| Crystal | Space group | System | Functional | Result |
|---|---|---|---|---|
| La1 N4 Nb1 Sr2 | Pmn2₁ | neutral point defect V_{Nb}, simulation box of 32 atoms | mBEEF | theoretical gap between filled and empty levels 0.327 eV |
| Ga1 Ge20 Si12 Sn15 | P1 | - | AM05 | density of states within about 0.4 eV of the Fermi level 0.110 states/eV per atom |